PBEsol run on SnGe₂Si₂ (R3m, no. 160) finished: electronic density of states near the Fermi level (within about 0.2 eV) = 0.032 states/eV per atom, Voigt–Reuss–Hill shear modulus = 44.26 GPa, Young's modulus (Voigt–Reuss–Hill average) = 109.1 GPa, single-crystal elastic constant C11 = 130.6 GPa, single-crystal elastic constant C12 = 38.43 GPa, single-crystal elastic constant C13 = 32.45 GPa
r2SCAN run on Co₂AlSi (Fm3̄m, no. 225) finished: electronic density of states near the Fermi level (within about 0.2 eV) = 0.253 states/eV per atom, Fermi velocity averaged over the Fermi surface = 7.146 10⁵ m/s, spin polarisation in the vicinity of the Fermi level = 54.99 %, largest local spin magnetic moment μ_spin = 0.735 μB